DFT results

Q: What does r²SCAN give for the (20-3) surface of Y4Mg3Si2 (P2/m)?
A: The surface energy γ is 1.06 J/m2.

Task: estimate the r²SCAN+rVV10 result for HgCd3Te4 (3 1 0) (#215).
Answer: surface energy γ 0.44 J/m2

Task: estimate the r²SCAN result for ZnAs2O4 (1 1 0) (#135).
Answer: surface energy γ 0.26 J/m2

Task: estimate the r²SCAN result for YRh5 (10-11) (#191).
Answer: surface energy γ 1.98 J/m2